Simulation summary

At the RPBE//r2SCAN+rVV10 level, the reaction H(g) → H(surface) on initially bare Al(111), after adsorbing 14.5 H per nm² (0.83 nm² cell) (remark: r2SCAN+rVV10 missed its lab check; a rebuilt layer, which a real surface needn't reach) shows a ΔEr averaged over coverage from 0 to this value of -2.09 eV. At the PBEsol level, polar orthorhombic (Pca21) HfO2 with Cd on 3.12% of the cation sites and compensating vacancies on 1.56% of the O sites (stress-free, one quasi-random Hf31CdO63 cell, uniform polarization reversal with oxygen crossing the cation planes, through Pbcm) (remark: not checked against measurements) shows an energy barrier for polarization reversal of 166.0 meV per formula unit, an end-point energy difference of the switching path (final minus initial) at fixed dopant arrangement of 0.0 meV per formula unit and a spontaneous polarization Ps (half the switched charge along c) of 65.9 μC/cm². At the TASK on r2SCAN+rVV10 geometries level, the Pt(001)/P4mm-BaTiO₃(001)/Pt(001) junction in short circuit (thickness 17 cation planes, terminated by TiO₂, in-plane biaxial strain -3%, face-centered cubic platinum strained to match the ferroelectric, abrupt junctions, single-domain state) (remark: the same calculation in HSE06 missed its lab check; a band edge is near the Fermi level in r2SCAN+rVV10, so carriers may spill into the film) shows an n-type Schottky barrier with polarisation pointing away from the interface of 0.80 eV, an electron Schottky barrier height with polarization pointing toward the interface of 0.12 eV, a hole barrier Φh at the interface with negative bound polarization charge of 1.90 eV and a hole Schottky barrier height with polarization pointing toward the interface of 2.58 eV. According to r2SCAN-D4//ωB97X-D3(BJ), the gas-phase dissociative ionization e⁻ + InMe2(NC4H8) → InMe(NC4H8)⁺ + CH3 + 2 e⁻ (ligand: pyrrolidino) (remark: not checked against measurements) has a thermochemical reaction threshold ΔE(0 K) of 8.53 eV. According to r2SCAN on r2SCAN+rVV10 geometries, one Kr atom in organosilicate glass (SiCOH) with one methyl group to three Si (modelled as Si30C10O55H30) (at one cell's bottleneck, centred 1.07 Å from the nearest atom of the undisturbed glass, closest contact Kr to H 2.66 Å) (remark: not checked against measurements; the glass is a bond-switching model) has a permeation barrier (highest point on the lowest-barrier path through the glass, relative to the free gas) of 0.73 eV and a bottleneck energy of the easiest diffusion path through the glass, relative to the most stable site of 0.77 eV. According to G0W0@r2SCAN + r2SCAN relaxation energies, a tantalum interstitial in ordered Hf₀.₅Zr₀.₅O₂ (space group Cmmm, orthorhombic) (remark: a lower state may be missing; spin-orbit coupling matters here, and is left out; less sure for a partly filled d or f shell; an unsure finite-size correction; the host's gap may be too narrow; not converged with the cell's size; not checked against measurements) has a (3+/5+) defect level above the top of the valence band of 3.40 eV. At the LDA level, zinc blende AlN co-doped with 4.17% Sr and 4.17% Sn on the cation sites (fully relaxed Al₄₄Sr₂Sn₂N₄₈ supercell, one special quasi-random structure) (remark: not checked against measurements) shows a lattice parameter a of 4.410 Å. At the r2SCAN level, Ga,Nb-codoped polar orthorhombic ZrO₂ (Pca2₁) with 3.12% Ga and 3.12% Nb on the cation sites (zero external stress, one Zr₃₀GaNbO₆₄ SQS supercell, one domain, index 1 for the long axis and 3 for the polar axis, pointing along P relative to fluorite) (remark: not checked against measurements) shows a piezoelectric modulus d33 of -1.9 pm/V, a piezoelectric modulus d31 of -6.2 pm/V, a piezoelectric modulus d32 of -3.1 pm/V, a piezoelectric modulus d15 of -5.2 pm/V, a piezoelectric modulus d24 of 10.0 pm/V and a d33,f (clamped film, along c) of -4.38 pm/V. According to LAK on r2SCAN geometries, an O atom (bonded to 2 In, 1 Ga and 1 Zn; 3.51 Å from the defect) at interstitial H (charge -1; as a hydroxyl; nearest metals Ga at 2.4 Å, Zn at 2.7 Å, Ga at 2.8 Å, Zn at 2.8 Å and Zn at 3.0 Å) in amorphous 3:1:1 indium-gallium-zinc oxide (remark: such values missed their lab check; a learned potential made the glass; it may ionize in a larger cell; metals trap two of the electrons, and in HSE06 such forms are almost never as stable as charge +1; includes a lasting rearrangement of the glass) has a ¹⁷O NMR quadrupolar coupling parameter C_Q of 1.17 MHz. According to RPBE//rev-vdW-DF2, atomic B adsorbed on Ni(111) (remark: the same calculation in rev-vdW-DF2 missed its lab check) has a formation energy w.r.t. BH₃(g) + H₂(g) of -0.24 eV. At the one-shot HSE06 on r2SCAN+rVV10 orbitals and geometries level, an unsupported (100) nanosheet of 6 cation layers taken from cubic rock-salt GaN (Fm-3m) (pristine surface) (remark: not checked against measurements; the k-mesh can miss a band edge) shows a mean IE of the two faces of 5.28 eV, a depth of the conduction band minimum below the vacuum level, averaged over both faces of 3.97 eV and a calculated bandgap energy (counting any surface states) of 1.32 eV. At the ωB97M-V//ωB97X-D3(BJ) level, gaseous OsOF2 (name: difluorooxoosmium) shows an Os 5d AO contribution to the excess-electron MO (optimized anion) of 49 %, an Os 6s AO contribution to the excess-electron MO (optimized anion) of 27 %, a F 2p AO contribution to the excess-electron MO (optimized anion) of 11 %, an O 2p AO contribution to the excess-electron MO (optimized anion) of 10 % and an RMS orbital radius of the additional electron in the relaxed negative ion of 1.5 Å.